DFT results

IrSr$_{3}$BaS$_{6}$ [#167] by PBEsol => optical reflectance for 589 nm light 27.37 %, refractive index at 589 nm 3.111, imaginary part of the refractive index at 589 nm 0.484, refractive index at 193 nm 2.038, imaginary part of the refractive index at 193 nm 1.686
In$_{2}$Ni$_{5}$Cu [#38] by r2SCAN => optical reflectance for 589 nm light 60.11 %, refractive index at 589 nm 2.298, imaginary part of the refractive index at 589 nm 3.488, refractive index at 193 nm 1.400, imaginary part of the refractive index at 193 nm 1.899
TiZr$_{3}$N$_{4}$H$_{4}$ [#107] by r2SCAN => optical reflectance for 589 nm light 31.53 %, refractive index at 589 nm 3.515, imaginary part of the refractive index at 589 nm 0.387, refractive index at 193 nm 2.464, imaginary part of the refractive index at 193 nm 1.829
Y8CoAg2 [C2/m] by r2SCAN => optical reflectance for 589 nm light 50.81 %, refractive index at 589 nm 2.624, imaginary part of the refractive index at 589 nm 2.864, refractive index at 193 nm 1.081, imaginary part of the refractive index at 193 nm 1.472
VScLaAsO$_{8}$ [#119] by HSE06+BSE => optical reflectance for 589 nm light 12.33 %, refractive index at 589 nm 2.082
Ru5Pt3Al8 [Pm-3m] by PBEsol (remark: doubtful) => optical reflectance for 589 nm light 48.46 %, refractive index at 589 nm 2.766, imaginary part of the refractive index at 589 nm 2.699
TiCdTl$_{2}$O$_{4}$ [#82] by HSE06+BSE => optical reflectance for 589 nm light 19.32 %, refractive index at 589 nm 2.568
TiCo$_{6}$Si$_{4}$ [#187] by r2SCAN => optical reflectance for 589 nm light 52.65 %, refractive index at 589 nm 3.302, imaginary part of the refractive index at 589 nm 3.064, refractive index at 193 nm 2.080, imaginary part of the refractive index at 193 nm 2.336